{"compound": "clean C54-TiSi2(001) slab", "system": "Ti atom (bonded to 4 I, and to 2 Si and 2 Ti of the surface) of intact adsorbed TiI4, surface concentration Γ = 0.64 nm⁻²", "method": "RPBE ΔSCF on r2SCAN+rVV10 geometries", "remark": "its lab check passed, but had no case like this; the thin slab distorts; the surface is metastable, as it has a lower form; partly dissociated, with a bond stretched by over 18%; its calibration, in a metal, may not carry over; less sure for a transition metal in a compound", "Ti 2p3/2 core-level binding energy relative to E_F (calibrated against one experimental peak) [eV]": 454.28}
{"compound": "bare, unpassivated (100) TiN", "system": "surface Ti atom (bonded to 5 N, and to C of the adsorbate; 0.1 Å above the adsorbate-free surface's top heavy atom) beside the adsorbed product of the step ZnEt2 → ZnEt* + Et*, surface concentration Γ = 0.86 nm⁻²", "method": "PBEsol ΔSCF on r2SCAN+rVV10 geometries", "remark": "its lab check passed, but had no case like this; its calibration, in a metal, may not carry over; the product may have lower forms", "Ti 2p3/2 core-level binding energy relative to E_F (calibrated against one experimental peak) [eV]": 454.98}
{"compound": "bare (101) surface of anatase TiO2", "system": "surface Ti atom (bonded to 5 O, and to As of the adsorbate; 0.8 Å below the adsorbate-free surface's top heavy atom) beside intact adsorbed AsH3, surface concentration Γ = 0.86 nm⁻²", "method": "r2SCAN ΔSCF on r2SCAN+rVV10 geometries", "remark": "its lab check passed, but had no case like this; its calibration, in a metal, may not carry over; less sure for a transition metal in a compound", "BE(Ti 2p3/2) relative to E_vac of the surface prior to adsorption (single-line experimental calibration) [eV]": 463.29}